DFT results

| Compound | Symmetry | Theory | Result |
|---|---|---|---|
| monoclinic Zn₂ScAsO₆ | #15 | r²SCAN shifted to the HSE06 gap | refractive index at long wavelengths 1.94; electronic permittivity 3.75; refractive index at 589 nm 1.97; birefringence at long wavelengths 0.077; birefringence at 589 nm 0.079; Abbe number 35 |
| KRhPbH6 | F-43m | r²SCAN shifted to the HSE06 gap+SOC | refractive index at long wavelengths 2.33; electronic permittivity 5.43; refractive index at 589 nm 2.49; Abbe number 10; onset of direct absorption at 1 per μm 2.97 eV; calculated onset above band gap 0.41 eV |
| monoclinic Na₂CrSiO₄(CO₃) | #11 | r²SCAN+U shifted to the HSE06 gap | refractive index at long wavelengths 1.81; electronic permittivity 3.27; refractive index at 589 nm 1.95; birefringence at long wavelengths 0.178; birefringence at 589 nm 0.349; onset of direct absorption at 1 per μm 2.52 eV |
| monoclinic C₈H₈N₂Br₂ | #12 | r²SCAN+rVV10 shifted to the HSE06 gap | refractive index at long wavelengths 1.72; electronic permittivity 2.97; refractive index at 589 nm 1.75; birefringence at long wavelengths 0.266; birefringence at 589 nm 0.290; Abbe number 41 |
| tetragonal Cs₃Cd₂Br₅Cl₂ | #139 | r²SCAN+rVV10 shifted to the HSE06 gap | refractive index at long wavelengths 1.82; electronic permittivity 3.30; refractive index at 589 nm 1.87; birefringence at long wavelengths 0.011; birefringence at 589 nm 0.015; Abbe number 20 |
| monoclinic C₈H₇NO₂ | #4 | r²SCAN+rVV10 shifted to the HSE06 gap | refractive index at long wavelengths 1.89; electronic permittivity 3.56; refractive index at 589 nm 1.99; birefringence at long wavelengths 0.503; birefringence at 589 nm 0.612; Abbe number 9.9 |
| monoclinic CsNbS₄ | #15 | r²SCAN+rVV10 shifted to the HSE06 gap | refractive index at long wavelengths 2.33; electronic permittivity 5.43; refractive index at 589 nm 2.68; birefringence at long wavelengths 0.295; birefringence at 589 nm 0.787; onset of direct absorption at 1 per μm 1.75 eV |
| monoclinic Li₄FeAlO₆ | #5 | r²SCAN+U shifted to the HSE06 gap | refractive index at long wavelengths 2.32; electronic permittivity 5.38; refractive index at 589 nm 2.56; birefringence at long wavelengths 0.172; birefringence at 589 nm 0.242; Abbe number 5.7 |
| SrAlB3O6F2 | P21/c | r²SCAN shifted to the HSE06 gap | refractive index at long wavelengths 1.54; electronic permittivity 2.38; refractive index at 589 nm 1.55; birefringence at long wavelengths 0.087; birefringence at 589 nm 0.090; Abbe number 86 |
| vacancy-ordered double perovskite cesium hexaiodostannate(IV) | - | r²SCAN+rVV10 shifted to the HSE06 gap | refractive index at long wavelengths 2.19; electronic permittivity 4.81; refractive index at 589 nm 2.21; onset of direct absorption at 1 per μm 1.26 eV; calculated onset above band gap 0.49 eV; onset of direct absorption at 10 per μm 2.25 eV |
| PbHgI2 | R3m | r²SCAN shifted to the HSE06 gap+SOC | refractive index at long wavelengths 2.63; electronic permittivity 6.92; refractive index at 589 nm 3.10; birefringence at long wavelengths 0.075; birefringence at 589 nm 0.155; onset of direct absorption at 1 per μm 1.68 eV |
| orthorhombic LiBi₃O₄I₂ | #38 | r²SCAN shifted to the HSE06 gap+SOC | refractive index at long wavelengths 2.51; electronic permittivity 6.28; refractive index at 589 nm 2.75; birefringence at long wavelengths 0.164; birefringence at 589 nm 0.266; onset of direct absorption at 1 per μm 2.30 eV |
| monoclinic Li₃Dy₂ErS₆ | #12 | r²SCAN shifted to the HSE06 gap | refractive index at long wavelengths 2.32; electronic permittivity 5.40; refractive index at 589 nm 2.44; birefringence at long wavelengths 0.096; birefringence at 589 nm 0.118; Abbe number 15 |
| monoclinic Na₂Ni₃(PO₄)₂(OH)₂ | #12 | r²SCAN+U shifted to the HSE06 gap | refractive index at long wavelengths 1.68; electronic permittivity 2.83; refractive index at 589 nm 1.70; birefringence at long wavelengths 0.006; birefringence at 589 nm 0.007; Abbe number 57 |
| K2Mo3O10 | C2/c | r²SCAN shifted to the HSE06 gap | refractive index at long wavelengths 1.93; electronic permittivity 3.74; refractive index at 589 nm 1.98; birefringence at long wavelengths 0.059; birefringence at 589 nm 0.061; Abbe number 26 |
| monoclinic KLiTiS₃ | #15 | r²SCAN shifted to the HSE06 gap | refractive index at long wavelengths 2.39; electronic permittivity 5.73; refractive index at 589 nm 2.84; birefringence at long wavelengths 0.249; birefringence at 589 nm 0.623; onset of direct absorption at 1 per μm 2.06 eV |